DFT results

[LAK on r²SCAN geometries] InGaZnO4 in a low-density amorphous state at 5.53 g/cm³, O atom (bonded to 1 In, 1 Ga and 1 Zn; to 1 In, 1 Ga and 2 Zn without the defect; 3.46 Å from the defect) at interstitial H (charge -1; as a hydroxyl; nearest metals Zn at 2.4 Å, Zn at 2.5 Å, Zn at 2.7 Å, In at 3.2 Å and Ga at 3.3 Å) (remark: such values missed their lab check; a learned potential made the glass; it may ionize in a larger cell; metals trap two of the electrons, and in HSE06 such forms are almost never as stable as charge +1; includes a lasting rearrangement of the glass): quadrupole coupling C_Q of ¹⁷O = -4.91 MHz